DFT results

harmonic transition-state theory on optB88-vdW//rev-vdW-DF2 predicts that the surface reaction NH3(ads) → NH2(ads) + H(ads) on Cp-covered Ru(0001) (1.9 Cp nm⁻²) (1.59 nm² surface supercell) (remark: the same calculation in rev-vdW-DF2 missed its lab check on clean surfaces' barriers) has a log10(kf/s⁻¹) at 200 °C of 3.5, a log10(kf/s⁻¹) at 300 °C of 5.2, a log10(kf/s⁻¹) at 400 °C of 6.4 and a base-10 logarithm of the per-site reverse rate constant in s⁻¹ at 300 °C and unit coverages of 1.6.
harmonic transition-state theory on RPBE//rev-vdW-DF2 gives the Mo(110)-mediated conversion of the BOC(CH3)(CHC(CH3)(O)) adsorbate to acetylacetonate and B adspecies (acac: acetylacetonate) a log10(kf/s⁻¹) at 200 °C of 0.3, a log10(kf/s⁻¹) at 300 °C of 2.4, a log10(kf/s⁻¹) at 400 °C of 3.8 and a base-10 logarithm of the per-site reverse rate constant in s⁻¹ at 300 °C and unit coverages of 1.1.